Formula	Space group	Method	Formation energy [eV per atom]
Na$_2$AgPdF$_6$	P1, No. 1	r²SCAN	-2.0
CaPd$_3$Zn$_2$	P6/mmm, No. 191	r²SCAN	-0.7
La$_2$MgCoTe	P4/mmm, No. 123	r2SCAN+rVV10	-0.7
Pt$_7$AlSn$_2$	I4/mmm, No. 139	r²SCAN	-0.5
Ca$_2$AlSi$_2$	Immm, No. 71	r²SCAN	-0.4
TlCo$_2$PaO$_6$	Cmcm, No. 63	r2SCAN+U	-2.0
CdZnTe2	P-4m2	r2SCAN+rVV10	-0.5
KMn$_5$Br$_{12}$	C2/m, No. 12	r2SCAN+U+rVV10	-1.2
Ag$_3$In$_8$Ga	Pm$\bar{3}$m, No. 221	r²SCAN	-0.1
C$_7$H$_6$ClN$_5$Zn	P2$_1$/c, No. 14	r2SCAN+rVV10	-0.1
Sc$_2$VRu$_5$Si$_2$	P4/mbm, No. 127	r²SCAN	-0.7
InIrSe3	C2/m	r2SCAN+rVV10	-0.5
C$_{24}$H$_{32}$Cl$_{12}$N$_6$O$_2$Pd$_3$	P$\bar{1}$, No. 2	r2SCAN+rVV10	-0.3
CaNiTa$_2$N$_4$	Cmcm, No. 63	r²SCAN	-1.1
SrPd$_3$B	I4mm, No. 107	r²SCAN	-0.5
EuPtIn	Pnma	r²SCAN	-1.0